Simulation summary

When monoclinic O4ScV (P2/c) is calculated with r²SCAN, the formation energy is -3.09 eV per atom.

When cubic CuNi (Pm-3m) is calculated with PET-OMat-S (machine-learned potential), the volume is 11.2 Å³ per atom.

When monoclinic Cd3LiO4Tl (Cm) (lattice parameters set to CsLiCd3O4 values) is calculated with GGA-PBEsol, the computed smallest direct gap is 1.270 eV.

When rhombohedral AtNaO3 (R3c) is calculated with HSE (remark: doubtful: two programs disagree under PBEsol), the computed band gap is 2.78 eV.

When tetragonal C3NRu4Ti4 (I4mm) is calculated with GGA-PBEsol, the lowest optical phonon at the zone centre (negative if imaginary) is 92.34 cm⁻¹.

We ran TASK on orthorhombic CuIn2LiSe2Te2 (Fmm2) and found that its hole mass (harmonic mean over directions) is 0.470 m_e.

We ran GGA-PBEsol on ScZrRuCo (P4mm) (+1.2% biaxial strain in the (100) plane) and found that its lowest optical phonon at the zone centre (negative if imaginary) is 115.8 cm⁻¹.

We ran HSE on tetragonal GaNiTi2 (P4/mmm) and found that its formation energy is -0.36 eV per atom.